According to HSE12s, stannite-type Cu₂CdSiTe₄ has a calculated minimum direct energy gap of 1.424 eV and a directionally averaged hole effective mass (harmonic mean) of 0.242 m0.
At the mTASK level, C6H4N2O (P21/c) shows a calculated minimum direct energy gap of 3.325 eV.
According to PBE0-1/3, Zn₃Se₂Te (No. 119) (under uniaxial strain of +3% in the [100] direction) has a calculated minimum direct energy gap of 3.096 eV and a median optical transition energy of 7.152 eV.
According to HSE06@PBE, Na3SeO4F (I4/mcm) has a calculated minimum direct energy gap of 5.817 eV.
At the CAM-B3LYP level, Li₂V₂Se₃S (No. 156) (keeping the Li₂Nb₂Se₃S lattice) shows a calculated minimum direct energy gap of 2.625 eV.
According to HSE06, Y4Hf3Zr3O18 (Cm) has a calculated minimum direct energy gap of 4.518 eV and a directionally averaged hole effective mass (harmonic mean) of 1.310 m0.
According to M11, Cd₅Pb₃S₇Te (No. 8) has a calculated minimum direct energy gap of 6.982 eV and a median optical transition energy of 10.14 eV.
At the HSE12 level, CuGaSTe (No. 160) shows a calculated minimum direct energy gap of 1.600 eV.